First-principles data

The Sc–vacancy complex (ScGa–VN) in GaN (charge -1, spin 1, about Cs symmetry, nucleus: N with 4 Ga at 1.94 to 1.99 Å, 4.33 Å from the atom with the most spin, mean of 2 alike) was studied in HSE06 (remark: the ground state is unsure), where its ¹⁴N HFC principal value Aii (lowest in magnitude) equals 6.73 MHz, its intermediate-magnitude principal value of the ¹⁴N hyperfine tensor equals 6.77 MHz, its ¹⁴N hyperfine A-tensor eigenvalue with the largest absolute value equals 9.37 MHz and its core-polarization correction to the ¹⁴N Fermi-contact hyperfine coupling equals -0.65 MHz.
Within HSE06, a Be-on-Al substitution (BeAl) in AlN (charge 0, spin 1/2, about C3v symmetry, nucleus: N with 3 Al at 1.88 to 1.89 Å, with the most spin) is found to have a ¹⁴N HFC principal value Aii (lowest in magnitude) of -12.8 MHz, an intermediate-magnitude principal value of the ¹⁴N hyperfine tensor of -12.8 MHz, a ¹⁴N hyperfine A-tensor eigenvalue with the largest absolute value of 93.5 MHz and a core-polarization correction to the ¹⁴N Fermi-contact hyperfine coupling of -35.2 MHz.